[r2SCAN+rVV10] Pca2₁ ZrO2 with an uncompensated oxygen-vacancy concentration of 3.12% of the O sublattice, clamped to the polar phase's (001) plane at 0% biaxial strain, in its own lowest orientation, Zr32O62 cell: effective coordination number of Zr = 6.5, d_mean(Zr), bond length = 2.144 Å, effective coordination number of O = 3.4, d_mean(O), bond length = 2.143 Å